Computed values

KAgO(110)/AlInN2(110) [wurtzite (10-10)] heterointerface by r²SCAN+rVV10 with HSE06 band edges → valence band discontinuity ΔEv (positive if higher in KAgO) -1.19 eV, conduction band discontinuity ΔEc (positive if higher in KAgO) -0.744 eV
Cu(100) on an YSe(100) substrate by r²SCAN+rVV10 → work of separation per unit area 1.64 J m⁻², closest atomic contact across the interface 2.61 Å, work function difference (Cu minus YSe) 1.90 eV
C49-TiSi2/ZnTe(110) by r²SCAN with HSE06 band edges (remark: this method failed a lab check: a barrier's change between two contacts on one III–V crystal; this method failed a lab check: a barrier's change between two nitrides or other such compounds on Si or Ge) → Schottky barrier Φn 1.17 eV, Schottky barrier Φp 0.789 eV
R-3 BaSnF6(11-20) on R-3 ZnPtF6(12-32) by r²SCAN+rVV10 with HSE06 band edges → valence band discontinuity ΔEv (positive if higher in BaSnF6) -1.58 eV, conduction band discontinuity ΔEc (positive if higher in BaSnF6) 1.90 eV
interface between Au and a-HfO2 by DFT-r2SCAN (remark: a learned potential made the glass) → Φm of the separated electrode 5.12 eV, unrelaxed work of separation 0.464 J m⁻²
RbYS2(0001) on a GaAs(111)A substrate, lattice match 2 by r²SCAN+rVV10 → work of separation per unit area 0.284 J m⁻², closest atomic contact across the interface 3.60 Å, dipole potential step across the interface -1.67 eV
BaTa2Nb2O6 (space group P4/mmm, No. 123) by DFT-r2SCAN → net magnetic moment μ 0.0 Bohr magnetons per atom
FePt(001) on a CuGaO2(01-12) substrate by r²SCAN+rVV10 → closest atomic contact across the interface 1.99 Å, dipole potential step across the interface -0.0267 eV
monolayer ZrNCl on Cu(111) by r²SCAN+rVV10 → unrelaxed work of separation W_sep 0.354 J m⁻², out-of-plane spacing between the 2D layer and the electrode 3.03 Å, work function Φ of the contact 5.01 eV, vacuum level shift on adding the 2D layer -0.264 eV
NaTmS2(10-14) on a Si(100) substrate by r²SCAN+rVV10 → work of separation per unit area 1.20 J m⁻², closest atomic contact across the interface 2.27 Å, dipole potential step across the interface -1.80 eV
ZrCuSiAs (space group P4/nmm), (113) surface by DFT-r2SCAN → specific surface energy 1.5 J m⁻²
I4/mmm CaO2(001) on P4/mmm K2PtCl4(001) by r²SCAN+rVV10 with HSE06 band edges → valence band discontinuity ΔEv (positive if higher in CaO2) -0.775 eV, conduction band discontinuity ΔEc (positive if higher in CaO2) 1.26 eV
V3B4(001) on a FeSe2(101) substrate by r²SCAN+rVV10 (remark: this method failed a lab check: work of separation) → work of separation per unit area 2.66 J m⁻²
TaNbAl6 (space group P4/mmm, No. 123) by DFT-r2SCAN → ρ 5.76 g/cm3, E_hull (compound itself excluded from the hull) -1 meV per atom, cohesion energy 4.92 eV/atom, D(EF) 0.14 per eV per atom
amorphous Al0.8Ga0.2O1.5 on 4H-SiC by DFT-r2SCAN (remark: a learned potential made the glass) → mass density of the insulator 3.29 g/cm3, electronic dielectric constant of the gate insulator 2.74
Pr2O2S(0001) on a CaO(100) substrate by r²SCAN+rVV10 → work of separation per unit area 0.965 J m⁻², closest atomic contact across the interface 2.34 Å, dipole potential step across the interface 0.805 eV
Zn3TeS2 (space group Cc, No. 9) by DFT-r2SCAN → heat of formation -0.8 eV/atom
Cu(100) on a LiCl(100) substrate by r²SCAN+rVV10 (remark: this method failed a lab check: work of separation) → work of separation per unit area 0.443 J m⁻²
cubic ZnS(110) on an YCuS2(100) substrate by r²SCAN+rVV10 → work of separation per unit area 0.291 J m⁻², closest atomic contact across the interface 2.34 Å, dipole potential step across the interface -0.00508 eV
Mo2N(101) on a DyNiSb(110) substrate by r²SCAN+rVV10 → closest atomic contact across the interface 2.41 Å, dipole potential step across the interface 0.0130 eV
Sr2TiO4(001)/RuTe2(100) heterointerface by r²SCAN+rVV10 with HSE06 band edges → valence band discontinuity ΔEv (positive if higher in Sr2TiO4) -0.208 eV, conduction band discontinuity ΔEc (positive if higher in Sr2TiO4) 2.63 eV
Fm-3m K2PtCl6(110) on P42/mnm SnO2(110) by r²SCAN+rVV10 with HSE06 band edges → valence band discontinuity ΔEv (positive if higher in K2PtCl6) 0.776 eV, conduction band discontinuity ΔEc (positive if higher in K2PtCl6) 0.848 eV
R-3c AlF3(0001) on R-3c Ga2O3(0001), fit 3 by r²SCAN+rVV10 with HSE06 band edges → valence band discontinuity ΔEv (positive if higher in AlF3) -3.31 eV, conduction band discontinuity ΔEc (positive if higher in AlF3) 2.80 eV
NiS(11-20) on a LaMg3(110) substrate by r²SCAN+rVV10 → work of separation per unit area 2.93 J m⁻², closest atomic contact across the interface 2.39 Å, work function difference (NiS minus LaMg3) 2.06 eV